1. amorphous In-Zn oxide (In:Zn = 1:5), Zn atom (bonded to 4 O; 3.59 Å from the defect) at an O vacancy (charge 0; the missing O was bonded to 2 In and 2 Zn; nearest metals In at 1.7 Å, Zn at 1.9 Å, Zn at 2.1 Å, In at 2.9 Å and Zn at 3.2 Å): DFT-r2SCAN (remark: not checked against measurements; a learned potential made the glass; it may ionize in a larger cell; with the core hole its sign may differ) Zn 1s XPS binding energy shift (initial-state approximation) referenced to the mean of all Zn sites in the defect-free film 0.19 eV, ΔE$_B$(Zn 1s, initial state) with respect to the same site in the defect-free cell 0.01 eV
2. amorphous Ga-Zn oxide (Ga:Zn = 1:2), Zn atom (bonded to 4 O; 2.99 Å from the defect) at an O vacancy (charge +2; the missing O was bonded to 1 Ga and 2 Zn; nearest metals Zn at 2.4 Å, Ga at 2.4 Å, Zn at 3.0 Å, Zn at 3.2 Å and Zn at 3.5 Å): DFT-r2SCAN (remark: not checked against measurements; a learned potential made the glass; without the cell's charged background, about 0.2 eV higher per unit of positive charge; with the core hole its sign may differ) Zn 1s XPS binding energy shift (initial-state approximation) referenced to the mean of all Zn sites in the defect-free film 0.84 eV, ΔE$_B$(Zn 1s, initial state) with respect to the same site in the defect-free cell 0.94 eV